DFT results

TlSbS3 [No. 36] | HSE06+D3(BJ) | formation energy per atom -0.27 eV atom⁻¹
VPtS2Se2 [P3m1] | DFT-LDA | formation energy per atom -0.59 eV atom⁻¹
WTaNb2C2 [P3m1] | RPA@r²SCAN | formation energy per atom -0.50 eV atom⁻¹
CaAg2GeSi [I4mm] | DFT (PBEsol) | formation energy per atom -0.35 eV atom⁻¹
Cu2SrTe2 [No. 139] | r2SCAN meta-GGA | formation energy per atom -0.74 eV atom⁻¹
HfLiCsBr4Cl2 [No. 5] | rSCAN (remark: doubtful: it includes the strain energy of another functional's geometry) | formation energy per atom -1.99 eV atom⁻¹
Pt4Pd6LiZn [I4/mmm] | BEEF-vdW | formation energy per atom -0.20 eV atom⁻¹
Pb5C2Ge3 [Cm] | SOGGA | formation energy per atom 0.87 eV atom⁻¹